Calculated properties

HSE06@PBE run on orthorhombic Ge2N2O in Cmc21, point defect V_N^×, periodic cell with 30 atoms finished: calculated largest E_g near the Fermi energy = 1.696 eV, calculated energy gap between occupied and unoccupied states = 0.891 eV, total spin moment m_s of the cell = 1 μ_B, maximum atom-resolved spin moment = 0.108 μ_B
PBE+D3(BJ) run on trigonal In2Ga2SSe3 in P3m1 finished: calculated largest E_g near the Fermi energy = 0.430 eV, calculated energy gap between occupied and unoccupied states = 0.430 eV
r2SCAN run on monoclinic NbAsI in Cm (remark: doubtful: it includes the strain energy of another functional's geometry) finished: enthalpy of formation = -0.3 eV atom⁻¹
HSEsol run on rhombohedral GaAlN2 in R3m finished: calculated E_gap = 3.9 eV
PET-OMat-S+D3(BJ) (machine-learned potential) run on orthorhombic iron diarsenide (010) surface in Pnnm, 14.7 Å thin film finished: specific surface energy = 1.8 J/m^2
GFN1-xTB (tight binding) run on tetragonal Ga4SbAs2P in P-42m finished: transverse acoustic velocity v_T in polycrystalline form = 2.450 km/s, Debye temperature from elastic constants = 279.0 K
SevenNet-l3i5 (machine-learned potential) run on Ca3BN3 in P4/mmm, (110) surface, 10.1 Å film finished: specific surface energy = 0.5 J/m^2
HSE06@PBE run on rhombohedral dibismuth tritelluride in R-3m finished: calculated direct band gap = 0.535 eV [experiment: smallest direct gap 0.18 eV]
r2SCAN run on cubic Sr4Se3S in Pm-3m, point defect S_Se^×, periodic cell with 32 atoms finished: mean outward relaxation of the nearest neighbours around the defect = -0.045 angstrom, maximum host-atom displacement = 0.046 angstrom
HSE03 run on alpha-cristobalite-like carbon dioxide (100) surface, 10.2 Å thin film finished: calculated E_gap = 6.9 eV
PBE+D3(BJ) run on tetragonal LaBiO2I2 in P4mm, free-standing 2D crystal, 3-layer slab (remark: doubtful) finished: E_vac − E_VBM = 6.4 eV
PBE run on rock-salt NbC in Fm-3m, (001) surface, 13.4 Å film finished: work function φ = 3.7 eV [experiment: NbC (Fm-3m): work function 3.8 eV]
PBEsol run on hexagonal tungsten monocarbide in P-6m2, point defect P_C, substituted fraction x = 1/18 finished: density of states within about 0.4 eV of the Fermi energy = 0.137 states/eV per atom
r2SCAN+D3(BJ) run on AgP2BiSe6 in R-3, sheet, 1 layer (remark: doubtful) finished: electron affinity (EA) = 4.0 eV
HSE06@PBE run on orthorhombic Na2LiGaAs2 in Cmce, point defect Li_Na^× (site 2 of 2), periodic cell with 24 atoms finished: calculated largest E_g near the Fermi energy = 1.289 eV, calculated energy gap between occupied and unoccupied states = 1.289 eV
PBE+D3(BJ) run on TaMoS2Se2 in P3m1, neutral Ta vacancy, 24-atom cell finished: density of states within about 0.4 eV of the Fermi energy = 0.254 states/eV per atom
PBEsol run on tetragonal WSi2 in I4/mmm, Ni substituting for Si, under -3.6% of biaxial strain in the (001) plane, 5.56% Ni finished: density of states within about 0.4 eV of the Fermi energy = 0.290 states/eV per atom
PBEsol run on trigonal VMoN2 (10-10) surface in P-3m1, 9.6 Å thin film finished: specific surface energy = 2.4 J/m^2
PBE+D3 run on orthorhombic HInO2 (100) surface in Pmn21, 16.7 Å thin film finished: E_vac − E_VBM = 6.4 eV
PET-OMat-S+D3(BJ) (machine-learned potential) run on trigonal Mo4S7Se in P3m1 finished: elastic modulus C44 = 13.51 GPa
PBE+rVV10L run on orthorhombic AuCu2Sn (100) surface in Ama2, 4.3 Å thin film finished: work function φ = 4.5 eV
PBEsol run on ZnS, (110) film, about 10 Å thick, with Se for the outermost S finished: mean nearest-neighbour distance = 2.300 angstrom, thickness d from the bottommost to the topmost atom = 8.212 angstrom, nearest-neighbor distance between a substituted site and the rest of the film = 2.345 angstrom
PBE run on monoclinic SnSi3 (110) surface in C2/m, 11.6 Å film with H-terminated surfaces finished: electron affinity (EA) = 3.5 eV
HSE06@PBE run on chalcopyrite InGaP2 finished: calculated largest E_g near the Fermi energy = 1.942 eV, calculated energy gap between occupied and unoccupied states = 1.942 eV [experiment: InGaP2 (phase not stated): band gap 1.8 eV]
PBE run on rhombohedral Y2ScInN4 in R3m, point defect Sc_In^×, (0001)-oriented, in-plane biaxial strain of -3.6%, supercell size 32 atoms finished: mean outward relaxation of the nearest neighbours around the defect = -0.047 angstrom, maximum host-atom displacement = 0.055 angstrom
r2SCAN run on cubic Sc4Au4Sn3Ge in P-43m (remark: doubtful: the gap is so narrow that the bands may be inverted) finished: m_e* = 0.55 m0
PBE run on rock-salt aluminium nitride, point defect Sn_Al, substituted fraction x = 1/16 (remark: doubtful: the moment doesn't fit the electron count, so bands are partly filled on this k-mesh) finished: calculated largest E_g near the Fermi energy = 2.567 eV, calculated energy gap between occupied and unoccupied states = 0.000 eV [experiment: undoped AlN (wurtzite, P63mc): band gap 6.28 eV (300 K)]
LDA run on monoclinic Nb3S2O2 in Pm, point defect P_S (site 3 of 4), doped with 12.5% phosphorus finished: density of states within about 0.4 eV of the Fermi energy = 0.398 states/eV per atom
PBE run on monoclinic cadmium hafnate in C2/m finished: shortest nearest-neighbor distance = 2.002 angstrom
HSE06@PBE run on beta-trigermanium tetranitride (0001) surface in P63/m, 4.6 Å thin film finished: calculated E_gap = 1.5 eV
PBEsol run on δ′-NbN in P63/mmc, (11-20) surface, 10.4 Å film finished: work function φ = 3.9 eV [experiment: NbN (phase not stated): work function 3.92 eV]
PBEsol run on rhombohedral TaSiC2 (11-20) surface in R3m, 6.4 Å thin film finished: E_vac − E_VBM = 4.3 eV